| Crystal | Symmetry | Case | Method | Remark | Result |
|---|---|---|---|---|---|
| isolated Ru(ads) on biaxially strained Ta(110) (ε = −1.5%, compressive) | - | - | r2SCAN+rVV10 | this method missed its lab check on metal adatoms | adsorption energy from the free atom (negative if bound) -6.934 eV |
| m-HfO2 | - | lithium replacing hafnium (Li(Hf)), charge -2, spin 1/2, about C1 symmetry, nucleus: O with 2 Hf at 2.14 to 2.21 Å and 1 Li at 2.18 Å, with the most spin | HSE | this charge is never the stable one | net p spin on the atom (in its PAW sphere) 0.695 electrons |
| C54 TiGe2 | Fddd | with a the shortest axis and c the longest | r²SCAN | not checked against measurements | product ρλ of resistivity and mean free path (constant mean free path, along a) 12.8 ×10⁻¹⁶ Ω m²; product ρλ of resistivity and mean free path (constant mean free path, along b) 14.8 ×10⁻¹⁶ Ω m²; product ρλ of resistivity and mean free path (constant mean free path, along c) 15.4 ×10⁻¹⁶ Ω m²; product ρλ of resistivity and mean free path (constant mean free path, averaged over directions) 14.2 ×10⁻¹⁶ Ω m² |
| clean (0001) surface of ruthenium | - | reaction Hf(NMe2)4 → C8H23HfN4* + H* (by C-H scission; Hf(NMe2)4 = tetrakis(dimethylamido)hafnium) at a full inhibitor layer of isopropanol (bound by iPrOH → C3H7O* + ½ H2; 3.8 per nm²), less one molecule per cell,, surface cell area 1.57 nm², p = 10 Pa | transition-state theory on optB88-vdW//r2SCAN+rVV10 | not checked against measurements; the inhibitors move aside, over an unknown barrier; with estimated vibrations | Arrhenius activation energy of the reaction from the adsorbed state (250 °C) 0.02 eV; log10 of the rate constant of the reaction from the adsorbed state in s⁻¹ (250 °C) 13.0; log10 of the reaction probability per collision (250 °C) -5.3 |
| otherwise bare Si(111) (2×2) adatom surface | - | reaction H* + H* → H2(g) (recombinative desorption) at an adatom and the nearest rest atom (Si-H and Si-H), 1.54 nm² simulation cell | HSE06-D3(BJ)//r2SCAN+rVV10 | r2SCAN+rVV10 missed its lab check on barriers | activation barrier 2.38 eV; reverse barrier (from the adsorbed products) 0.64 eV |
| the gas-phase dissociative ionization e⁻ + VCl3(SH) → VCl2(SH)⁺ + Cl + 2 e⁻ | - | - | ωB97M-V//ωB97X-D3(BJ) | not checked against measurements; the double hybrid and the other functionals disagree | thermochemical threshold energy at 0 K 12.11 eV |
| NH3 adsorption on fluorinated rutile-phase TiO2(110) (5.2 F_t and 5.2 F_br per nm²) | - | not dissociated, surface concentration 0.87E14 cm-2 | RPA+rSE@PBEsol//r2SCAN+rVV10 | not checked against measurements; depends on the slab's thickness; the surface is metastable, as it has a lower form | adsorption energy (negative if bound) -0.77 eV |
| bare Pnma-NiSi(010) (shortest cell edge along b) | - | C atom (in CO; bonded to O, and to Ni of the surface) of reacted Cr(CO)6 (split into C5CrO5 (on Ni and Si) and CO (on Ni)), areal coverage of 0.89 per square nanometer | r2SCAN ΔSCF on r2SCAN+rVV10 geometries | not checked against measurements; the thin slab distorts; the surface is metastable, as it has a lower form; other products may be lower | core-level C 1s binding-energy shift (relative to C bonded to O and Cr in gaseous Cr(CO)6, after adding the adsorbate-free surface's work function) -2.70 eV; initial-state part of the C 1s shift (relative to C bonded to O and Cr in gaseous Cr(CO)6, after adding the adsorbate-free surface's work function) -0.14 eV; final-state (screening) part of the C 1s shift (relative to C bonded to O and Cr in gaseous Cr(CO)6, after adding the adsorbate-free surface's work function) -2.56 eV |
| Mg3Au | P-3c1 | r2SCAN structure | PBEsol + Boltzmann transport with a constant mean free path | the same calculation in r2SCAN missed its lab check | apparent carrier density from the size of the mean Hall coefficient at 295 K 9.59 ×10²² cm⁻³; Hall mobility at 295 K per nm of mean free path 0.412 cm²/(V s) |
| aluminum replacing hafnium paired with a vacancy of oxygen at the 180-degree domain wall on (010) in polar orthorhombic (Pca21) HfO2 | - | tetragonal mode preserved across the wall, polar layers in registry, q = +1, defect pair at (0, 0, 0) and (-0.25, -0.25, 0.25) in the nonpolar parent cell, 3-fold coordinated O site, one pair per 53 Å² of wall | r2SCAN on r2SCAN+rVV10 geometries | not checked against measurements; the wall slides freely from some places; the wall is held partway through a step, so it depends on the defects' spacing; uncorrected for its images' field, which can attract the wall | binding energy to the wall (positive if they attract) 1.086 eV |
| gas-phase dissociative electron attachment e⁻ + GaCl2(NEt2) → GaCl(NEt2) + Cl⁻ | - | - | r2SCAN-D4//ωB97X-D3(BJ) | not checked against measurements | thermochemical threshold energy at 0 K 0.70 eV |
| silanol-terminated SiO2(101) in the α-cristobalite structure, αOH = 4.9 OH/nm² (single silanols only) | - | reaction O-HfCl3* + iPrOH → O-HfCl2(OiPr)* + HCl (co-reactant's ligand exchange; following O-H* + HfCl4 → O-HfCl3* + HCl; the grafted Hf is bonded to one O and one OH of the surface), 1.63 nm² simulation cell | ωB97M-V//r2SCAN+rVV10 | r2SCAN+rVV10 missed its lab check on barriers | activation barrier (from the adsorbed state) 1.14 eV; transition-state energy (relative to the separated reactants) -0.14 eV; reverse barrier (from the adsorbed products) 0.09 eV; overall barrier (largest rise from any state to a later one, desorption included) 1.28 eV |
| H2* dissociation to 2 H* on Mo(321) | - | - | optB88-vdW//rev-vdW-DF2 | not checked against measurements | reaction energy (each species adsorbed separately) -1.10 eV |
| non-crystalline InGaZnO4 formed by cooling at 3 kelvin per picosecond | - | O atom (neighbours Zn at 1.92 Å (which has 4 O), Zn at 1.96 Å (4 O), In at 2.27 Å (5 O), In at 2.27 Å (6 O); 2.49 Å from the defect) at an O vacancy (charge +2; the missing O was bonded to 2 In and 1 Zn; nearest metals In at 2.2 Å, Zn at 2.5 Å, Ga at 2.9 Å, In at 3.4 Å and Zn at 3.5 Å), broadening width 1 eV, energies corrected to reproduce the experimental peak in ZnO | r2SCAN with a full core hole | not checked against measurements; a learned potential made the glass | peak cross-section of the O K-edge absorption (1st of 4 peaks) 1.00 Mb; peak cross-section of the O K-edge absorption (2nd of 4 peaks) 0.79 Mb; peak cross-section of the O K-edge absorption (3rd of 4 peaks) 0.64 Mb; peak cross-section of the O K-edge absorption (4th of 4 peaks) 0.65 Mb |
| Si0.5Ge0.5(100)-(2×1), one H per dimer atom, with 6.5 H per nm² then replaced by F | - | in-plane supercell area: 1.23 nm2 | r2SCAN+rVV10 | a rebuilt layer, which a real surface needn't reach; one random arrangement of the alloy | mean Bader charge (added F bonded to 1 Si) -0.87 e; mean F-Si bond length (added F bonded to 1 Si) 1.593 Å |
| isolated Ir(ads) on biaxially strained Rh(111) (ε = −1.5%, compressive) | - | - | GGA-PBEsol | functionals disagree on its spin | distance to the nearest Rh atom (at its lowest site) 2.43 Å; height above the clean surface's outermost atom (at its lowest site) 1.94 Å; Bader charge (at its lowest site) -0.11 e; magnitude of its Hirshfeld spin moment (at its lowest site) 0.00 μB; energy in the hcp hollow less that in the fcc hollow 0.035 eV |